Computed values

- iridium (Ir) (space group No. 225), freestanding 1.11-nm-thick (111)-oriented thin film, 5 atomic layers thick, top surface covered by an ordered chlorine overlayer at 7.8 atoms nm⁻², T = 300 K, current ∥ [10-1]: PBEsol + non-self-consistent spin-orbit coupling on rescaled r2SCAN geometries (remark: not checked against measurements; the adsorbed atoms are so close that they probably repel and overlap) ballistic conductance per unit width G/W 19.3 G₀/nm, ballistic conductance per unit area 1.35 ×10¹⁵ S/m², (G_bal/A)/(G_bal/A)_bulk 0.696, electrical conductivity normalized to the bulk value for the same constant relaxation time 0.427, ballistic conductance normalised by that of the bare film for the same transport direction 0.761
- elemental ruthenium (Ru) (space group No. 194), freestanding 0.7-nm-thick (10-10)-oriented thin film, 6 atomic planes, Ru termination top and bottom with bulk-truncated d12 = 0.78 Å, ordered O adsorption on the top side, coverage 8.7 atoms/nm², 300 K, I ∥ [1-210]: PBEsol on rescaled r2SCAN geometries (remark: not checked against measurements; functionals differ widely on its moments) ballistic conductance per unit width G/W 13.1 G₀/nm, ballistic conductance per unit area 1.45 ×10¹⁵ S/m², (G_bal/A)/(G_bal/A)_bulk 0.984, electrical conductivity normalized to the bulk value for the same constant relaxation time 0.603, majority-spin ballistic conductance fraction G_maj/(G_maj + G_min) 49 %, ballistic conductance normalised by that of the bare film for the same transport direction 0.769
- copper (Cu) (space group No. 225), freestanding 1.24-nm-thick (111)-oriented thin film, 6 monolayers, 300 K, transport along [1-21]: PBEsol on rescaled r2SCAN geometries (remark: not checked against measurements) ballistic conductance per unit width G/W 18.1 G₀/nm, ballistic conductance per unit area 1.14 ×10¹⁵ S/m², (G_bal/A)/(G_bal/A)_bulk 1.00, electrical conductivity normalized to the bulk value for the same constant relaxation time 0.984
- nickel monoaluminide (NiAl) (space group No. 221), freestanding 1.82-nm-thick (110)-oriented thin film, 9 atomic layers thick, top surface covered by an ordered fluorine overlayer at 8.6 atoms nm⁻², T = 300 K, current ∥ [1-10]: r²SCAN (remark: not checked against measurements) ballistic conductance per unit width G/W 19.7 G₀/nm, ballistic conductance per unit area 0.839 ×10¹⁵ S/m², (G_bal/A)/(G_bal/A)_bulk 0.816, electrical conductivity normalized to the bulk value for the same constant relaxation time 0.656, ballistic conductance normalised by that of the bare film for the same transport direction 0.937